First-principles data

We ran vdW-DF-C09 on AlGaPSb [Pm] and found that its energy relative to the composition-weighted average of Ga2PSb and Al2PSb in their Pmn21 forms is 3.215 meV atom⁻¹.